Calculated properties

When orthorhombic PbCr2TeO8 (space group Cmmm, orthorhombic) is calculated with r²SCAN+U, the density is 6.97 g cm⁻³ and the E_hull (compound itself excluded from the hull) is 93 meV per atom.

When SnSb2O5 (space group Pnma) is calculated with DFT-HSE06, the calculated direct band gap is 2.95 eV and the calculated electronic band gap Eg with SOC included is 2.27 eV.

When ScAl3N4 (space group Cm) is calculated with DFT-r2SCAN, the modulus of elasticity in shear is 90 GPa and the Young's modulus E is 233 GPa.

We ran DFT-HSE06 on half-Heusler TiPtSn (space group F-43m, cubic) and found that its BTE-calculated κ_latt in the direction of easiest heat flow at room temperature (DFT-HSE06) is 19.94 W/m-K.

We ran DFT-r2SCAN on K2PbO3 (space group Cmc21) and found that its largest eigenvalue of κ_lat (r2SCAN, phonon BTE, T = 300 K) is 2.59 W/m-K and its κL(isotopically pure)/κL(natural) − 1 (r2SCAN, 300 K) is 0.23 %.

When tetragonal LaAgMg2F8 (space group I4/mmm, tetragonal) is calculated with DFT-r2SCAN, the cell volume per atom is 12.6 Å³ per atom.

We ran DFT-r2SCAN on orthorhombic TiMoB (space group Cmcm, orthorhombic) and found that its transport spin polarization (negative if minority spins dominate) is 0.00 %, its smallest principal value of the plasma frequency tensor is 3.07 eV, its highest Drude plasma frequency along any direction is 6.18 eV, its product of bulk resistivity and electron mean free path is 10.0 10⁻¹⁶ Ω m², its (ρλ)_min (best transport axis) is 6.8 10⁻¹⁶ Ω m² and its resistivity × electron MFP, worst axis is 24.3 10⁻¹⁶ Ω m².

We ran DFT-HSE06 on Cu2CdIn2Se5 (space group Cm) and found that its phonon thermal conductivity along a at room temperature from the BTE with HSE06 force constants is 4.29 W/m-K, its bb component of the lattice thermal conductivity tensor at room temperature (BTE with HSE06 force constants) is 5.05 W/m-K, its lattice thermal conductivity along the c axis at room temperature (BTE, HSE06) is 4.31 W/m-K, its κ-weighted median phonon MFP (HSE06, BTE, 300 K) is 192.2 nm, its isotropic average of κl at room temperature in the absence of isotopic disorder (HSE06 Boltzmann transport calculation) is 4.57 W/m-K and its HSE06-BTE ratio of four-phonon to total scattering for heat-conducting modes at room temperature is 19.5 %.

When tetragonal Ti2NbBi (space group P42/mmc, tetragonal) is calculated with DFT-r2SCAN, the vF is 2.93 10⁵ m/s, the a-axis plasma energy ħω_p is 3.00 eV, the plasma frequency for light polarized along b is 3.00 eV and the plasma frequency ωp along c is 2.75 eV.

When tetragonal Ti2MoPb (space group P4/mmm, tetragonal) is calculated with DFT-r2SCAN, the modulus of elasticity in shear is 57 GPa and the Young's modulus E is 149 GPa.

When monoclinic FeIrBr6 (space group C2, monoclinic) is calculated with r²SCAN+U+rVV10, the cell volume per atom is 26.8 Å³ per atom.

When orthorhombic Ba2Ag3Hg2 (space group Cmcm, orthorhombic) is calculated with DFT-r2SCAN, the net magnetization is 0.00 μB per atom.